Calculated properties

We ran transition-state theory on r²SCAN+rVV10 on the reaction [C6H4N3]* + HfCl4 → Cl* + [C6H4N3]HfCl3 at a full inhibitor layer of benzotriazole (bound by benzotriazole + OH* → C6H4N3* + H2O; 2.1 per nm²) on amorphous SiO2 with 4.1 OH/nm² (1.45 nm² cell, gas at 10 Pa) (remark: not checked against measurements; an unconfirmed saddle; one patch of a glass that a learned potential made; the slab has a lower form; with estimated vibrations) and found that its log10 of net reaction events per site per second at 150 °C, disregarding competing reactions is -6.1, its log10 of net reaction events per site per second at 250 °C, disregarding competing reactions is -4.5 and its log10 of net reaction events per site per second at 350 °C, disregarding competing reactions is -3.8.
When the reaction [C6H5N]H* + Ru(EtCp)2 → [C6H5N]Ru(EtCp)* + EtCpH (Ru(EtCp)2 = bis(ethylcyclopentadienyl)ruthenium) at a full inhibitor layer of aniline (bound by aniline + OH* → C6H6N* + H2O; 2.7 per nm²) on amorphous TiO2 with 4.1 OH/nm² (1.46 nm² cell, gas at 10 Pa) is calculated with transition-state theory on rev-vdW-DF2//r²SCAN+rVV10 (remark: not checked against measurements; an unconfirmed saddle; one patch of a glass that a learned potential made; the separated products may be too high; with estimated vibrations), the log10 of net reaction events per site per second at 150 °C, disregarding competing reactions is -19.1, the log10 of net reaction events per site per second at 250 °C, disregarding competing reactions is -15.7 and the log10 of net reaction events per site per second at 350 °C, disregarding competing reactions is -13.5.
When the reaction O-H* + MoCl5 → O-MoCl4* + HCl at a full inhibitor layer of acetic acid (bound by AcOH + OH* → C2H3O2* + H2O; 3.9 per nm²), less one molecule per cell, on amorphous Ta2O5 with 4.7 OH per nm² (1.27 nm² cell, gas at 10 Pa) is calculated with transition-state theory on optB88-vdW//r²SCAN+rVV10 (remark: not checked against measurements; one patch of a glass that a learned potential made; the slab has a lower form; with estimated vibrations), the log10 of net reaction events per site per second at 250 °C, disregarding competing reactions is 3.3, the log10 of net reaction events per site per second at 400 °C, disregarding competing reactions is 4.0 and the log10 of net reaction events per site per second at 550 °C, disregarding competing reactions is 3.8.
We ran transition-state theory on rev-vdW-DF2//r²SCAN+rVV10 on the reaction MoOF4 → MoOF3* + F* at a full inhibitor layer of aniline (bound by aniline → C6H6N* + ½ H2; 4.5 per nm²) on clean (100)-oriented TiN surface (1.78 nm² cell, gas at 10 Pa) (remark: not checked against measurements; from a constrained structure, not a true saddle; other bonds change too; the adsorbed precursor is ionized, so this holds only at about one per cell; the inhibitors move aside, over an unknown barrier; the top may be a constrained point on the way into the layer; with estimated vibrations) and found that its log10 of net reaction events per site per second at 250 °C, disregarding competing reactions is -8.1, its log10 of net reaction events per site per second at 400 °C, disregarding competing reactions is -6.3 and its log10 of net reaction events per site per second at 550 °C, disregarding competing reactions is -5.1.
We ran transition-state theory on rev-vdW-DF2//r²SCAN+rVV10 on the reaction BuSH → C4H9* + S* + H* (in which further bonds part too; BuSH = butanethiol) on bare W(110) (1.13 nm² cell, gas at 10 Pa) (remark: this method missed its lab check on sticking probabilities; a lower path may exist; other bonds change too; with estimated vibrations) and found that its log10 of net reaction events per site per second at 150 °C, disregarding competing reactions is 3.0, its log10 of net reaction events per site per second at 250 °C, disregarding competing reactions is 4.3, its log10 of net reaction events per site per second at 350 °C, disregarding competing reactions is 4.3 and its log10 of net reaction events per site per second at 450 °C, disregarding competing reactions is 4.3.
When the reaction MoO2Cl2 → MoO2Cl2* (between the inhibitors) at a full inhibitor layer of ethanethiol (bound by EtSH → C2H5S* + ½ H2; 5.9 per nm²), less one molecule per cell, on bare Mo(110) (1.54 nm² cell, gas at 10 Pa) is calculated with transition-state theory on rev-vdW-DF2//r²SCAN+rVV10 (remark: not checked against measurements; from a constrained structure, not a true saddle; the adsorbed precursor is ionized, so this holds only at about one per cell; the top may be a constrained point on the way into the layer; with estimated vibrations), the log10 of net reaction events per site per second at 250 °C, disregarding competing reactions is 4.2, the log10 of net reaction events per site per second at 400 °C, disregarding competing reactions is 4.0 and the log10 of net reaction events per site per second at 550 °C, disregarding competing reactions is 3.5.
We ran transition-state theory on rev-vdW-DF2//r²SCAN+rVV10 on the reaction MoCl5 → MoCl4* + Cl* at a full inhibitor layer of ethanol (bound by EtOH → C2H5O* + ½ H2; 5.7 per nm²), less one molecule per cell, on bare Ru(0001) (1.57 nm² cell, gas at 10 Pa) (remark: not checked against measurements; an unconfirmed saddle; the inhibitors move aside, over an unknown barrier; the product can fall back, so it assumes a further step that takes 1 s; with estimated vibrations) and found that its log10 of net reaction events per site per second at 250 °C, disregarding competing reactions is -5.0, its log10 of net reaction events per site per second at 400 °C, disregarding competing reactions is -3.8 and its log10 of net reaction events per site per second at 550 °C, disregarding competing reactions is -3.0.
When the reaction MoF6 → MoF5* + F* (opening one of the surface's Si-N bonds) on a-Si3N4 with 4.3 NH2/nm² and 4.3 NH/nm² (1.16 nm² cell, gas at 10 Pa) is calculated with transition-state theory on rev-vdW-DF2//r²SCAN+rVV10 (remark: this method missed its lab check on sticking probabilities; its edge-sharing tetrahedra may be unusually reactive; one patch of a glass that a learned potential made; the product can fall back, so it assumes a further step that takes 1 s; the slab has a lower form; with estimated vibrations), the log10 of net reaction events per site per second at 150 °C, disregarding competing reactions is 3.6, the log10 of net reaction events per site per second at 250 °C, disregarding competing reactions is 1.7, the log10 of net reaction events per site per second at 350 °C, disregarding competing reactions is -0.7 and the log10 of net reaction events per site per second at 450 °C, disregarding competing reactions is -2.5.
We ran transition-state theory on HSE06-D3(BJ)//r²SCAN+rVV10 on the reaction BCl3 → BCl2* + Cl* on Si(100)-(2×1), with one H on each dimer atom (1.18 nm² cell, gas at 10 Pa) (remark: r2SCAN+rVV10 missed its lab check on sticking probabilities; with estimated vibrations) and found that its log10 of net reaction events per site per second at 150 °C, disregarding competing reactions is -18.3, its log10 of net reaction events per site per second at 250 °C, disregarding competing reactions is -14.8, its log10 of net reaction events per site per second at 350 °C, disregarding competing reactions is -12.3 and its log10 of net reaction events per site per second at 450 °C, disregarding competing reactions is -11.1.
We ran transition-state theory on HSE06-D3(BJ)//r²SCAN+rVV10 on the reaction pyridine → C5H4N* + H* (by C-H scission) on wurtzite-type CoO(0001) surface with a bridging OH coverage of 5.7 nm⁻² (model of the native oxide of Co) (1.40 nm² cell, gas at 10 Pa) (remark: r2SCAN+rVV10 missed its lab check on sticking probabilities; a by-product's leaving isn't counted; a lower path may exist; includes a rearrangement of the surface; other bonds change too; the product can fall back, so it assumes a further step that takes 1 s) and found that its log10 of net reaction events per site per second at 150 °C, disregarding competing reactions is -5.8, its log10 of net reaction events per site per second at 250 °C, disregarding competing reactions is -7.2, its log10 of net reaction events per site per second at 350 °C, disregarding competing reactions is -8.1 and its log10 of net reaction events per site per second at 450 °C, disregarding competing reactions is -8.7.
When the reaction benzaldehyde → benzaldehyde* (bound by its C and its O) on amorphous HfO2 with 6.7 OH/nm² (1.19 nm² cell, gas at 10 Pa) is calculated with transition-state theory on HSE06-D3(BJ)//r²SCAN+rVV10 (remark: r2SCAN+rVV10 missed its lab check on sticking probabilities; one patch of a glass that a learned potential made; the product can fall back, so it assumes a further step that takes 1 s), the log10 of net reaction events per site per second at 150 °C, disregarding competing reactions is -6.0, the log10 of net reaction events per site per second at 250 °C, disregarding competing reactions is -5.9, the log10 of net reaction events per site per second at 350 °C, disregarding competing reactions is -7.3 and the log10 of net reaction events per site per second at 450 °C, disregarding competing reactions is -8.3.
We ran transition-state theory on optB88-vdW//r²SCAN+rVV10 on the reaction [CH3O3S]* + MoO2Cl2 → Cl* + [CH3O3S]MoO2Cl at a full inhibitor layer of methanesulfonic acid (bound by MeSO3H + OH* → CH3SO3* + H2O; 3.6 per nm²) on amorphous Al2O3 with 7.2 OH per nm² (1.11 nm² cell, gas at 10 Pa) (remark: not checked against measurements; from a constrained structure, not a true saddle; one patch of a glass that a learned potential made; the slab has a lower form; the true top may be higher; with estimated vibrations) and found that its log10 of net reaction events per site per second at 250 °C, disregarding competing reactions is -4.3, its log10 of net reaction events per site per second at 400 °C, disregarding competing reactions is -2.3 and its log10 of net reaction events per site per second at 550 °C, disregarding competing reactions is -1.3.
When the reaction [C5H7O2]* + HfCl4 → Cl* + [C5H7O2]HfCl3* at a full inhibitor layer of acetylacetone (enol) (bound by Hacac + OH* → C5H7O2* + H2O; 2.8 per nm²) on Cu2O(100) with 5.6 bridging OH per nm² (a model of copper's native oxide) (1.43 nm² cell, gas at 10 Pa) is calculated with transition-state theory on r²SCAN+rVV10 (remark: not checked against measurements; a product has no bond to the surface, and might desorb; from a constrained structure, not a true saddle; other bonds change too; the product can fall back, so it assumes a further step that takes 1 s; with estimated vibrations), the log10 of net reaction events per site per second at 150 °C, disregarding competing reactions is -0.4, the log10 of net reaction events per site per second at 250 °C, disregarding competing reactions is -2.3 and the log10 of net reaction events per site per second at 350 °C, disregarding competing reactions is -3.9.
When the reaction [C4H10N]* + HfCl4 → Cl* + [C4H10N]HfCl3 at a full inhibitor layer of butylamine (bound by BuNH2 → C4H10N* + ½ H2; 6.1 per nm²) on bare Cu(111) (1.48 nm² cell, gas at 10 Pa) is calculated with transition-state theory on rev-vdW-DF2//r²SCAN+rVV10 (remark: not checked against measurements; from a constrained structure, not a true saddle; the final products' energy is unknown; with estimated vibrations), the log10 of net reaction events per site per second at 150 °C, disregarding competing reactions is -31.2, the log10 of net reaction events per site per second at 250 °C, disregarding competing reactions is -25.2 and the log10 of net reaction events per site per second at 350 °C, disregarding competing reactions is -21.1.
We ran transition-state theory on optB88-vdW//r²SCAN+rVV10 on the reaction MoCl5 → MoCl4* + Cl* at a full inhibitor layer of aniline (bound by aniline → C6H6N* + H*; 2.7 per nm²), less one molecule per cell, on bare Pnma-NiSi(010) (b < a, c) (1.13 nm² cell, gas at 10 Pa) (remark: not checked against measurements; an upper limit; other bonds change too; the slab has a lower form; with estimated vibrations) and found that its log10 of net reaction events per site per second at 250 °C, disregarding competing reactions is 4.1, its log10 of net reaction events per site per second at 400 °C, disregarding competing reactions is 4.1 and its log10 of net reaction events per site per second at 550 °C, disregarding competing reactions is 4.0.
When the reaction [C4H9O3P]H* + MoO2Cl2 → [C4H9O3P]MoO2Cl* + HCl at a full inhibitor layer of butylphosphonic acid (bound by BuPO3H2 + OH* → PC4H10O3* + H2O; 3.4 per nm²), less one molecule per cell, on amorphous MoO3 with 4.1 OH/nm² (model of the native oxide on Mo) (1.46 nm² cell, gas at 10 Pa) is calculated with transition-state theory on optB88-vdW//r²SCAN+rVV10 (remark: not checked against measurements; a structure isn't fully relaxed; from a constrained structure, not a true saddle; one patch of a glass that a learned potential made; the reference layer relaxed to a lower form; with estimated vibrations), the log10 of net reaction events per site per second at 250 °C, disregarding competing reactions is -0.8, the log10 of net reaction events per site per second at 400 °C, disregarding competing reactions is -0.8 and the log10 of net reaction events per site per second at 550 °C, disregarding competing reactions is -0.8.